Simulation summary

Compound	Symmetry	System	Method	Remark	Result
zincblende AsGa	F-43m, No. 216	interstitial H atom next to a Ga-site vacancy (H_i–V_Ga), spin-polarized, total moment 2 μB at charge state 0 and 1 μB at charge state -1	HISS	the spin is unsure; the carrier changes its orbital on the way; such barriers missed their lab check, and real ones can be far lower	ΔEb for e⁻ capture (Marcus), initial charge state 0 1.00 eV; Marcus activation energy for hole capture by the defect in charge state -1 0.00 eV
monoclinic HfO2	-	O self-interstitial next to an interstitial H atom (O_i–H_i), N↑ − N↓ equivalent to 1 μB at q = +2 and 0 μB at q = +1, higher-lying local minimum at q = +1	DD-r²SCAN	the pair isn't bound at some charges; one vibration describes it poorly; one charge is only metastable; from an extrapolated curve; such barriers missed their lab check, and real ones can be far lower	ΔEb for e⁻ capture (Marcus), initial charge state +2 2.20 eV